Calculated properties

According to LDA, orthorhombic MoRuCoAl (space group Pmmm, orthorhombic) (same cell size and shape as TaRuCoAl) has a D(E) averaged from about 0.2 eV below to about 0.2 eV above E_F of 0.759 states/eV per atom, a mean Fermi velocity ⟨v_F⟩ of 3.366 10⁵ m/s, an electron spin polarization in an energy window around E_F of 28.52 %, a maximum local spin moment of 1.128 μ_B, a MAE per atom (> 0 for easy axis) of 0.082 meV atom⁻¹ and a MAE per unit volume (positive for easy-axis anisotropy) of 0.993 MJ/m³.
At the PBEsol level, monoclinic Ga5Sn2 (space group C2/m, monoclinic) shows a D(E) averaged from about 0.2 eV below to about 0.2 eV above E_F of 0.388 states/eV per atom.